First-principles data

## VCuO2 (vanadium copper oxide) in P6_3/mmc, on the lattice of ScCuO2
r²SCAN+SOC results
largest spin moment on one atom: 1.883 μB
largest orbital moment on one atom, in size: 0.026 μB

## Gd2CN2O2 in P-3m1, -1.6% biaxial strain in the (0001) plane
DFT-PBEsol results
largest spin moment on one atom: 6.778 μB
energy relative to the unstrained cell: 5.139 meV/atom
mean in-plane stress, positive in tension: -3.480 GPa

## Cs2NaVI6 (cesium sodium vanadium iodide) in P-3m1, +1.5% shear strain between [1-100] and [0001]
DFT-r2SCAN results
largest spin moment on one atom: 2.048 μB
shear stress: 0.016 GPa

## MoClI3 in P6_3mc, on the lattice of HfClI3
rev-vdW-DF2 results
largest spin moment on one atom: 1.484 μB